Calculated properties

compound & space group & theory & ΔH_f [eV per atom] \\
\hline
Sr7Al6HfO18 & No. 148 & r2SCAN meta-GGA & -3.27 \\